Crystal	Case	Method	Remark	Result
bare Rh(111) surface	band of the Mo-F stretch of F bonded to Mo (one mode per cell) at the reacting site after the step MoF6 → MoF5* + F*, supercell cross-section 1.0 nm²	PBEsol	not checked against measurements; the product may have lower forms	out-of-plane IR intensity per cell 76 km/mol
hydroxylated α-Al2O3(0001), with 15.3 bridging OH per nm²	band of the O-H stretch of weakly hydrogen-bonded OH bonded to two Al (one mode per cell) at the reacting site after the step O-H* + MoOCl4 → O-MoOCl3* + HCl, 1.4 nm² cell	PBEsol	not checked against measurements; the product may have lower forms; rough, from few k-points	IR intensity per cell summed over both in-plane directions 94 km/mol
α-cristobalite SiO₂(101) surface with 4.9 single silanol groups per nm²	band of the antisymmetric C-H stretch of CH3 bonded to N (the lower in wavenumber of 2 such; 2 modes per cell) at the reacting site before the step O-Hf(C5H5)(NMe2)(OH)* + H2O → O-Hf(C5H5)(OH)2* + HNMe2 (earlier: HfCp(NMe2)3 binds at O-H and loses NMe2 as HNMe2, then H2O replaces the grafted group's NMe2 with OH, releasing HNMe2), supercell cross-section 1.6 nm²	r²SCAN+rVV10	not checked against measurements	out-of-plane IR intensity per cell 30 km/mol
4H-SiC(0001) with 1 ML of OH atop the surface Si atoms	band of the O-H stretch of hydrogen-bonded OH bonded to Si (the highest in wavenumber of 3 such; 3 modes per cell) at the reacting site after the step O-H* + HfCl4 → O-HfCl3* + HCl, supercell cross-section 1.0 nm²	PBEsol	not checked against measurements; an idealized termination; the product may have lower forms; rough, from few k-points	IR intensity per cell summed over both in-plane directions 1300 km/mol
β-phase Si₃N₄ (0001) surface with areal densities of 6.0 NH₂/nm² and 6.0 NH/nm²	band of the symmetric C-H stretch of CH2 bonded to two C (one mode per cell) at the reacting site after the step N-H* + Si(nPr)(OMe)3 → N-Si(nPr)(OMe)2* + MeOH, supercell cross-section 1.5 nm²	PBEsol	not checked against measurements; the product may have lower forms; rough, from few k-points	IR intensity per cell summed over both in-plane directions 25 km/mol
hydrogen-terminated silicon (100)-(2×1) with one hydrogen atom at each end of every dimer	band of the rock of CH3 bonded to Si (mixed with the antisymmetric Si-C stretch of CH3 bonded to Si; the 2nd highest in wavenumber of 3 such; 2 modes per cell) at the reacting site after the step Si-H* + SiMe3(NMe2) → Si-SiMe3* + HNMe2, supercell cross-section 1.2 nm²	r²SCAN+rVV10	not checked against measurements; the product may have lower forms	out-of-plane IR intensity per cell 2.2 km/mol
bare Ir(111)	band of the in-plane vibration of H bonded to three Ir (the higher in wavenumber of 2 such; one mode per cell) at the reacting site after the step Ru(EtCp)2 → C14H17Ru* + H* (Ru(EtCp)2 dissociates at a C-H bond of an ethyl's CH3), 1.0 nm² cell	r²SCAN+rVV10	not checked against measurements; the product may have lower forms	out-of-plane IR intensity per cell 0.0 km/mol
bare Ru(0001) surface	band of the umbrella of CH3 bonded to Si (2 modes per cell) at the reacting site after the step SiMe3* → SiMe2* + Me* (earlier: SiMe3(NMe2) dissociates at its bond to NMe2), supercell cross-section 1.0 nm²	PBEsol	not checked against measurements; the product may have lower forms	out-of-plane IR intensity per cell 8.9 km/mol
hydroxylated monoclinic HfO2(-111), with 2.3 terminal OH and 2.3 bridging OH per nm²	band of the C-C stretch of CH3 bonded to C (2 modes per cell) at the reacting site after the step O-H* + GaEt3 → O-GaEt2* + C2H6, 1.3 nm² cell	rev-vdW-DF2	not checked against measurements; the product may have lower forms	out-of-plane IR intensity per cell 0.1 km/mol
bare Al(111) surface	band of the antisymmetric Al-F stretch of F bonded to two Al (one mode per cell) at the reacting site after the step MoF6 → MoF5* + F*, supercell cross-section 1.1 nm²	PBEsol	not checked against measurements; the product may have lower forms	out-of-plane IR intensity per cell 1.9 km/mol
a-InGaZnO₄ surface at a coverage of 6.9 OH/nm²	band of the bend of OH bonded to Hf and In (the higher in wavenumber of 2 such; one mode per cell) at the reacting site before the step O-H* + O-HfCl3* → (O)2HfCl2* + HCl (earlier: HfCl4 binds at O-H and loses Cl as HCl), supercell cross-section 1.2 nm²	PBEsol	not checked against measurements; one small patch, and a learned potential made the glass; rough, from few k-points	IR intensity per cell summed over both in-plane directions 92 km/mol
bare Co(0001)	band of the symmetric Mo-F stretch of F bonded to two Co and Mo (mixed with the symmetric Co-F stretch of F bonded to two Co and Mo; one mode per cell) at the reacting site after the step MoF6 → MoF5* + F*, 0.8 nm² cell	r²SCAN+rVV10	not checked against measurements; the product may have lower forms	out-of-plane IR intensity per cell 0.8 km/mol
AlN(10-10), with one OH on each top Al and one H on each top N	band of the N-H stretch of weakly hydrogen-bonded NH bonded to three Al (the higher in wavenumber of 2 such; one mode per cell) at the reacting site after the step O-H* + MoO2Cl2 → O-MoO2Cl* + HCl, 0.9 nm² cell	r²SCAN+rVV10	not checked against measurements; the product may have lower forms	out-of-plane IR intensity per cell 36 km/mol
bare Mo(110)	band of the umbrella of CH3 bonded to Si (one mode per cell) at the reacting site after the step SiMe3(NMe2) → SiMe3* + NMe2*, 1.1 nm² cell	r²SCAN+rVV10	not checked against measurements; the product may have lower forms	out-of-plane IR intensity per cell 1.4 km/mol
Si0.5Ge0.5(100), with OH on each dimer's Si and H on its Ge, on alternate sides of the row	band of the bend of GeH bonded to three Si (2 modes per cell) at the reacting site before the step O-H* + HfCl4 → O-HfCl3* + HCl, 1.2 nm² cell	PBEsol	not checked against measurements; one random arrangement of the alloy	out-of-plane IR intensity per cell 0.7 km/mol